DFT results

BaCoO2Cl (Cmcm) by r2SCAN+U -> electric field gradient (EFG) V_zz at barium nuclei -1.05 ×10²¹ V/m², electric field gradient asymmetry η at the barium nucleus 0.92, magnitude of e²qQ/h at the Ba site 5.96 MHz, highest zero-field quadrupole resonance frequency of the Ba nuclei 3.38 MHz, electric field gradient (EFG) V_zz at cobalt nuclei 14.9 ×10²¹ V/m², electric field gradient asymmetry η at the cobalt nucleus 0.14
Ba8InSn2 (Immm) by r²SCAN -> electric field gradient (EFG) V_zz at indium nuclei -7.54 ×10²¹ V/m², electric field gradient asymmetry η at the indium nucleus 0.71, magnitude of e²qQ/h at the In site 141 MHz, highest zero-field quadrupole resonance frequency of the In nuclei 22.5 MHz, electric field gradient (EFG) V_zz at tin nuclei 7.95 ×10²¹ V/m², electric field gradient asymmetry η at the tin nucleus 0.51
Y4Rh2Pt (R-3m) by r²SCAN -> electric field gradient (EFG) V_zz at rhodium nuclei -2.23 ×10²¹ V/m², electric field gradient asymmetry η at the rhodium nucleus 0.00
MgAgAl (Imma) by r²SCAN -> electric field gradient (EFG) V_zz at aluminum nuclei -1.10 ×10²¹ V/m², electric field gradient asymmetry η at the aluminum nucleus 0.42, magnitude of e²qQ/h at the Al site 3.91 MHz, highest zero-field quadrupole resonance frequency of the Al nuclei 1.14 MHz
iron germanide (Pnma) by r²SCAN -> electric field gradient (EFG) V_zz at iron nuclei -2.38 ×10²¹ V/m², electric field gradient asymmetry η at the iron nucleus 0.42, electric field gradient (EFG) V_zz at germanium nuclei -8.67 ×10²¹ V/m², electric field gradient asymmetry η at the germanium nucleus 0.11, magnitude of e²qQ/h at the Ge site 41.1 MHz, highest zero-field quadrupole resonance frequency of the Ge nuclei 6.84 MHz
garnet-type Ca3Zn3Te2O12 by r²SCAN -> electric field gradient (EFG) V_zz at calcium nuclei 1.43 ×10²¹ V/m², electric field gradient asymmetry η at the calcium nucleus 0.41, magnitude of e²qQ/h at the Ca site 1.41 MHz, highest zero-field quadrupole resonance frequency of the Ca nuclei 0.297 MHz, electric field gradient (EFG) V_zz at zinc nuclei -1.88 ×10²¹ V/m², electric field gradient asymmetry η at the zinc nucleus 0.00
La2TaNbN5 (Cmc2_1) by r²SCAN -> electric field gradient (EFG) V_zz at tantalum nuclei 14.6 ×10²¹ V/m², electric field gradient asymmetry η at the tantalum nucleus 0.90, magnitude of e²qQ/h at the Ta site 1122 MHz, highest zero-field quadrupole resonance frequency of the Ta nuclei 220 MHz, electric field gradient (EFG) V_zz at niobium nuclei 6.76 ×10²¹ V/m², electric field gradient asymmetry η at the niobium nucleus 0.35
Zr2CrRh (P4/mmm) by r²SCAN -> electric field gradient (EFG) V_zz at zirconium nuclei -0.56 ×10²¹ V/m², electric field gradient asymmetry η at the zirconium nucleus 0.00, magnitude of e²qQ/h at the Zr site 2.37 MHz, highest zero-field quadrupole resonance frequency of the Zr nuclei 0.710 MHz, electric field gradient (EFG) V_zz at chromium nuclei 2.29 ×10²¹ V/m², electric field gradient asymmetry η at the chromium nucleus 0.00
Cs5LiSb2 (P63/mmc) by r2SCAN+rVV10 -> electric field gradient (EFG) V_zz at lithium nuclei -0.36 ×10²¹ V/m², electric field gradient asymmetry η at the lithium nucleus 0.00, magnitude of e²qQ/h at the Li site 0.351 MHz, highest zero-field quadrupole resonance frequency of the Li nuclei 0.176 MHz, electric field gradient (EFG) V_zz at antimony nuclei -0.31 ×10²¹ V/m², electric field gradient asymmetry η at the antimony nucleus 0.00
Fr4RuO4 (I4/m) by r2SCAN+rVV10 -> electric field gradient (EFG) V_zz at francium nuclei 23.0 ×10²¹ V/m², electric field gradient asymmetry η at the francium nucleus 0.24, electric field gradient (EFG) V_zz at ruthenium nuclei 0.52 ×10²¹ V/m², electric field gradient asymmetry η at the ruthenium nucleus 0.00, magnitude of e²qQ/h at the Ru site 5.83 MHz, highest zero-field quadrupole resonance frequency of the Ru nuclei 1.75 MHz
Fe2Rh (I4/mmm) by r²SCAN -> electric field gradient (EFG) V_zz at iron nuclei -0.07 ×10²¹ V/m², electric field gradient asymmetry η at the iron nucleus 0.00, electric field gradient (EFG) V_zz at rhodium nuclei 1.31 ×10²¹ V/m², electric field gradient asymmetry η at the rhodium nucleus 0.00
MgCu4As2 (P4_2/mnm) by r²SCAN -> electric field gradient (EFG) V_zz at magnesium nuclei -0.58 ×10²¹ V/m², electric field gradient asymmetry η at the magnesium nucleus 0.04, magnitude of e²qQ/h at the Mg site 2.81 MHz, highest zero-field quadrupole resonance frequency of the Mg nuclei 0.842 MHz, electric field gradient (EFG) V_zz at copper nuclei 1.46 ×10²¹ V/m², electric field gradient asymmetry η at the copper nucleus 0.41
Ni4As (I4/m) by r²SCAN -> electric field gradient (EFG) V_zz at nickel nuclei 3.57 ×10²¹ V/m², electric field gradient asymmetry η at the nickel nucleus 0.71, magnitude of e²qQ/h at the Ni site 14.0 MHz, highest zero-field quadrupole resonance frequency of the Ni nuclei 7.55 MHz, electric field gradient (EFG) V_zz at arsenic nuclei 3.76 ×10²¹ V/m², electric field gradient asymmetry η at the arsenic nucleus 0.00
CsTl2Bi2Cl9 (P-3m1) by r2SCAN+rVV10 -> electric field gradient (EFG) V_zz at bismuth nuclei -5.88 ×10²¹ V/m², electric field gradient asymmetry η at the bismuth nucleus 0.00, magnitude of e²qQ/h at the Bi site 60.0 MHz, highest zero-field quadrupole resonance frequency of the Bi nuclei 10.0 MHz
FrAuSiS3 (C2/m) by r2SCAN+rVV10 -> electric field gradient (EFG) V_zz at francium nuclei 19.3 ×10²¹ V/m², electric field gradient asymmetry η at the francium nucleus 0.19, electric field gradient (EFG) V_zz at silicon nuclei -2.89 ×10²¹ V/m², electric field gradient asymmetry η at the silicon nucleus 0.87
C14H10ClNO3S (P-1) by r2SCAN+rVV10 -> electric field gradient (EFG) V_zz at nitrogen nuclei -9.36 ×10²¹ V/m², electric field gradient asymmetry η at the nitrogen nucleus 0.17, magnitude of e²qQ/h at the N site 4.63 MHz, highest zero-field quadrupole resonance frequency of the N nuclei 3.67 MHz, electric field gradient (EFG) V_zz at sulfur nuclei 6.00 ×10²¹ V/m², electric field gradient asymmetry η at the sulfur nucleus 0.14
Mg4Ni2Ga3 (C2/m) by r²SCAN -> electric field gradient (EFG) V_zz at nickel nuclei 0.75 ×10²¹ V/m², electric field gradient asymmetry η at the nickel nucleus 0.82, magnitude of e²qQ/h at the Ni site 2.92 MHz, highest zero-field quadrupole resonance frequency of the Ni nuclei 1.62 MHz
Ba7Sb4O (C2/m) by r2SCAN+rVV10 -> electric field gradient (EFG) V_zz at oxygen nuclei -4.03 ×10²¹ V/m², electric field gradient asymmetry η at the oxygen nucleus 0.29, magnitude of e²qQ/h at the O site 2.50 MHz, highest zero-field quadrupole resonance frequency of the O nuclei 0.737 MHz
Mn3Fe (Cmmm) by r²SCAN -> electric field gradient (EFG) V_zz at iron nuclei 1.00 ×10²¹ V/m², electric field gradient asymmetry η at the iron nucleus 0.51
yttrium oxybromide (P4/nmm) by r2SCAN+rVV10 -> electric field gradient (EFG) V_zz at yttrium nuclei 7.64 ×10²¹ V/m², electric field gradient asymmetry η at the yttrium nucleus 0.00, electric field gradient (EFG) V_zz at oxygen nuclei 1.00 ×10²¹ V/m², electric field gradient asymmetry η at the oxygen nucleus 0.00, magnitude of e²qQ/h at the O site 0.621 MHz, highest zero-field quadrupole resonance frequency of the O nuclei 0.186 MHz
MnCoGe (P-62m) by r²SCAN -> electric field gradient (EFG) V_zz at manganese nuclei -1.12 ×10²¹ V/m², electric field gradient asymmetry η at the manganese nucleus 0.56, magnitude of e²qQ/h at the Mn site 8.93 MHz, highest zero-field quadrupole resonance frequency of the Mn nuclei 2.54 MHz, electric field gradient (EFG) V_zz at cobalt nuclei 3.95 ×10²¹ V/m², electric field gradient asymmetry η at the cobalt nucleus 0.62
AsTe (I4/mmm) by r2SCAN+rVV10 -> electric field gradient (EFG) V_zz at arsenic nuclei -6.88 ×10²¹ V/m², electric field gradient asymmetry η at the arsenic nucleus 0.00, magnitude of e²qQ/h at the As site 51.8 MHz, highest zero-field quadrupole resonance frequency of the As nuclei 25.9 MHz, electric field gradient (EFG) V_zz at tellurium nuclei 5.26 ×10²¹ V/m², electric field gradient asymmetry η at the tellurium nucleus 0.00
Y2Pd9Sn (P4/mmm) by r²SCAN -> electric field gradient (EFG) V_zz at yttrium nuclei 0.51 ×10²¹ V/m², electric field gradient asymmetry η at the yttrium nucleus 0.00, electric field gradient (EFG) V_zz at tin nuclei -2.39 ×10²¹ V/m², electric field gradient asymmetry η at the tin nucleus 0.00
TiRhIrPt (Pmmm) by r²SCAN -> electric field gradient (EFG) V_zz at titanium nuclei 0.76 ×10²¹ V/m², electric field gradient asymmetry η at the titanium nucleus 0.08, magnitude of e²qQ/h at the Ti site 4.55 MHz, highest zero-field quadrupole resonance frequency of the Ti nuclei 0.974 MHz, electric field gradient (EFG) V_zz at rhodium nuclei -2.21 ×10²¹ V/m², electric field gradient asymmetry η at the rhodium nucleus 0.93